First-principles data

r²SCAN+rVV10 gives scheelite HfGeO4 an energy of formation of -2.90 eV per atom.
rSCAN predicts that CoRhNi4Si6 (I4/mmm) (remark: doubtful: it includes the strain energy of another functional's geometry) has an energy of formation of -0.24 eV per atom.
SevenNet-0 (machine-learned potential) gives CaMg3Cu3 (P63/m) an energy of formation of -0.06 eV per atom.
PET-OMAD-S+D3(BJ) (machine-learned potential) gives Sn2BiSbS5 (Cm) an energy of formation of -0.48 eV per atom.
r2SCAN predicts that ordered AuBr0.5I0.5 (P42cm) (remark: doubtful: it includes the strain energy of another functional's geometry) has an energy of formation of -0.23 eV per atom.
r2SCAN gives Ru2CoAl2 (I4/mmm) an energy of formation of -0.33 eV per atom.
r²SCAN+SOC gives CuAu-type LiBi (remark: doubtful: it includes the strain energy of another functional's geometry) an energy of formation of -0.37 eV per atom.
SCAN+rVV10 predicts that Co4Se4BrCl3 (P1) (remark: doubtful: it includes the strain energy of another functional's geometry) has an energy of formation of -0.66 eV per atom.